a cell of 16 MgO formula units in the NaCl structure with 4 Be substituting for Mg (lowest arrangement found, stress-free, space group Pmn21) was studied in r²SCAN+rVV10 (remark: not checked against measurements), where its effective co-ordination number of magnesium equals 5.9, its maximum deviation of magnesium from its ideal crystallographic position equals 0.13 angstrom and its maximum deviation of oxygen from its ideal crystallographic position equals 0.24 angstrom.
Within r²SCAN+rVV10, the antipolar Pbca phase of ZrO2 with Mg substituted on 3.12% of the cation sites and 1.56% of the O sites vacant for charge compensation (in-plane lattice fixed to the polar phase's (111) plane at +2% biaxial strain, most stable orientation of this phase, one Zr31MgO63 special quasirandom structure) is found to have an ECN(Mg) of 5.8, a mean bond length around Mg of 2.156 angstrom, an ECN(Zr) of 6.7, a mean bond length around Zr of 2.160 angstrom, an ECN(O) of 3.4 and a mean bond length around O of 2.159 angstrom.